Task: estimate the r2SCAN+rVV10 result for kesterite-type Ag2GeS4Zn (101).
Answer: surface energy γ 0.6 J/m^2

Task: estimate the r2SCAN+rVV10 result for the (01-12) surface of MgHgSeS [P3m1].
Answer: surface energy γ 0.6 J/m^2

Q: What does r2SCAN give for the (170) VCoB$_{3}$ surface [Cmcm] (ISPIN = 1)?
A: The surface energy γ is 2.9 J/m^2.

Task: estimate the r2SCAN+rVV10 result for the (116) Ag$_{3}$GeTe$_{4}$ surface [I-42m].
Answer: surface energy γ 0.4 J/m^2

Q: What does r2SCAN give for the (010) double perovskite Ca$_{2}$FeIrO$_{6}$ surface (remark: may be polar)?
A: The surface energy γ is 1.3 J/m^2.

Task: estimate the r2SCAN+rVV10 result for the (110) surface of LiSn [Fd-3m] (remark: perhaps lowered by a distortion).
Answer: surface energy γ 0.3 J/m^2

Q: What does r2SCAN give for the (101) SnSb$_{4}$O$_{12}$ surface [Pbcn] (remark: may be polar)?
A: The surface energy γ is 1.0 J/m^2.

Q: What does r2SCAN give for the (110) surface of Ca3AgSn3 [Imm2]?
A: The surface energy γ is 0.6 J/m^2.